DFT results

crystal & symmetry & case & functional & remark & result \\
\hline
fluorinated α-Al2O3(0001), with 15.3 bridging F per nm² & - & recoil ejection of Al from the surface, kick along the outward normal to the Al atom, which has 6 Al-O bonds to the surface and lies 2.89 Å below the highest atom, 1.37 nm² cell at 0 K, one trajectory after a recoil of 16.96 eV, the departing fragment being the kicked atoms with any ligands that hung on them, less any that have broken away & r²SCAN molecular dynamics & - & backward pull on the departing fragment at 50.58 fs 3.24 eV/Å; backward pull on the departing fragment at 80.56 fs -0.54 eV/Å; backward pull on the departing fragment at 107.56 fs -1.46 eV/Å; backward pull on the departing fragment at 128.56 fs -0.05 eV/Å; backward pull on the departing fragment at 143.55 fs 1.61 eV/Å \\
GaAs & F$\bar{4}$3m & tin on the gallium sublattice at the As-core 30° Shockley partial dislocation, Burgers vector 1/6⟨112⟩, line along ⟨110⟩, glide plane (111), core structure: glide set, with its core atoms paired along the line, one defect per 16.0 Å of line & DFT-r2SCAN & this method missed its lab check in Si; the core shifts or is rebuilt, so it depends on the defects' spacing; includes the potential of a charged line, which depends on the cell & E$_{b}$ to the dislocation (E$_{b}$ > 0 attractive), E$_{F}$ at midgap, q$_{core}$ = -1, q$_{bulk}$ = +1 0.14 eV; dislocation binding energy of the defect with charge +1, positive if attractive -0.01 eV \\
rutile TiO$_{2}$ & - & ruthenium incorporated on the titanium sublattice, charge +2, spin 1, about C2 symmetry, nucleus: Ti with 6 O at 1.89 to 2.13 Å, 3.66 Å from the atom with the most spin, mean of 2 alike & DD-PBE0 on HSE06 geometries & not checked against measurements; the sign means little, as η is near 1 & nuclear quadrupole coupling constant C$_{Q}$ of ⁴⁷Ti 24.1 MHz \\
(101)-oriented alpha-cristobalite SiO$_{2}$ with a silanol number of 4.9 OH/nm2 (all single silanols) & - & reaction O-GeCl3* + NH3 → O-GeCl2(NH2)* + HCl (co-reactant's ligand exchange; following O-H* + GeCl4 → O-GeCl3* + HCl; the grafted Ge is bonded to one O of the surface), 1.63 nm² cell & transition-state theory on HSE06-D3(BJ)//r²SCAN+rVV10 with a ωB97M-V cluster correction & r2SCAN+rVV10 missed its lab check on barriers; the products lie above the transition state & log10 of the number of barrier crossings per second per free site from the gas at 1 Torr and 100 °C 1.2; log10 of the number of barrier crossings per second per free site from the gas at 1 Torr and 200 °C 1.2; log10 of the number of barrier crossings per second per free site from the gas at 1 Torr and 300 °C 1.1; log10 of the number of barrier crossings per second per free site from the gas at 1 Torr and 400 °C 1.2; lg(k/s⁻¹) for passage over the barrier from the adsorbed state at 100 °C 3.0; lg(k/s⁻¹) for passage over the barrier from the adsorbed state at 200 °C 5.0 \\
substrate-free HfO$_{2}$ film with a thickness of 6 cation layers, cut parallel to the (001) plane of the polar Pca21 crystal & - & polar axis c, 1×2 cell, with 3 × (F⁻ added on the positive face and O replaced by F on the negative face) per 52 Å² cell & r²SCAN+rVV10 & not checked against measurements; it may have no barrier to the lower form; only metastable; the k-mesh can miss a band edge & electron affinity of the negative polar surface 3.07 eV \\
SiH3(NMe2) adsorbed on bare Ge(111), with adatoms and rest atoms (2×2) & - & coverage 0.60 per nm², intact & RPBE-D3//r²SCAN+rVV10 & the same calculation in r2SCAN+rVV10 missed its lab check & adsorption energy E$_{ads}$ (negative = exothermic) -0.41 eV \\
cubic GaP & - & oxygen–oxygen defect pair (O$_{\mathrm{P}}$–O$_{\mathrm{P}}$), charge +2, atom: P with 4 Ga at 2.35 to 2.43 Å, 3.7 Å from the defect & HSE06 ΔSCF on r²SCAN geometries & such values missed their lab check, which had only other elements; one k-point can split like atoms by about 0.3 eV & change in phosphorus 2p binding energy from its perfect-crystal value 0.60 eV \\
bare TiN(100) & - & surface Ti atom (bonded to H and 5 N; level with the adsorbate-free surface's top heavy atom) beside the adsorbed product of the step NH3 → NH2* + H* (NH3 dissociates at a bond to H), coverage 0.86 per nm² & r²SCAN+rVV10 & the program warned about the relaxation's electronic state; the product may have lower forms & d(Ti–H) 1.77 Å; d$_{min}$(Ti–N) 2.12 Å; distance from Ti to its farthest bonded N neighbor 2.21 Å \\
rutile GeO2 & P42/mnm & K on Ge's site & DFT-HSE06 & - & distance between K and its nearest neighbor O in the +2 charge state 2.23 Å; magnitude of the K displacement from its lattice site for defect charge +2 0.86 Å; distance between K and its nearest neighbor O in the -1 charge state 2.16 Å; magnitude of the K displacement from its lattice site for defect charge -1 0.48 Å; distance between K and its nearest neighbor O in the -2 charge state 2.12 Å; magnitude of the K displacement from its lattice site for defect charge -2 0.43 Å \\
a-In-Ga-O (cation ratio In:Ga = 1:2) & - & O atom (bonded to 1 In and 2 Ga; 2.60 Å from the defect) at an O vacancy (charge +2; the missing O was bonded to 3 Ga; nearest metals Ga at 2.0 Å, Ga at 2.1 Å, Ga at 2.2 Å, In at 3.2 Å and Ga at 3.7 Å) & HSE06 on r²SCAN geometries & such values missed their lab check; a learned potential made the glass; includes a lasting rearrangement of the glass & electric quadrupole coupling constant C_Q of the O-17 nucleus 5.65 MHz \\
reaction Sc(N(CH3)2)3* → Sc(CH3NCH2)(N(CH3)2)2* + H* on Al/Sc-terminated Al3Sc(111) precovered with 3.4 CH3CH(CH2)CH3 per nm² & - & 2.03 nm² cell & rev-vdW-DF2 & this method missed its lab check on clean surfaces' barriers & activation energy from the adsorbed reactant 1.51 eV; E$_{TS}$ − E(gas-phase reactant) 0.70 eV \\
beta-Ga$_{2}$O$_{3}$ & C2/m & calcium–lithium defect pair (Ca$_{\mathrm{Ga}}$–Li$_{\mathrm{i}}$), in its lowest form at each charge & DD-r²SCAN & the supercell may bias an open shell's anisotropy; not checked against measurements & P$_{min}$ (q = +1, E$_{F}$ at VBM), lowest principal value of the elastic dipole tensor P$_{ij}$ (P > 0 for expansion) 14.5 eV; intermediate principal component of the defect elastic dipole in charge state +1, Fermi energy at the valence-band maximum, positive for a defect that expands the host 23.9 eV; maximum eigenvalue of the elastic dipole tensor P$_{ij}$ for q = +1 and E$_{F}$ = E$_{VBM}$ (positive = expansive) 29.7 eV \\